First-principles data

We ran r²SCAN on hexagonal Sr₃V₂O₃S₄ (123̄0) (space group P6₃) (terminated by Sr (out of Sr₂O) over O, S, O (out of OS), S (out of OS), VS, SrO (out of Sr₂O) and S) and found that its scalar surface stress ½ Tr f (positive if tensile) is 0.2 N/m.
When tetragonal Sc₃AgZn₂ (1 0 0) (space group P4/mmm) (terminated by a half layer of AgZn₂ over 3 Sc) is calculated with r²SCAN, the scalar surface stress ½ Tr f (positive if tensile) is 1.2 N/m.
We ran r²SCAN on the (101) surface of ScPtSi (space group Pnma) (ending in Sc2PtSi over Pt) and found that its scalar surface stress ½ Tr f (positive if tensile) is 0.3 N/m.
We ran r²SCAN on orthorhombic MnCo₆Al₅ (0 1 0) (space group Cmmm) (terminated by Co₂Al₂ over MnCo₂Al) and found that its scalar surface stress ½ Tr f (positive if tensile) is 1.6 N/m.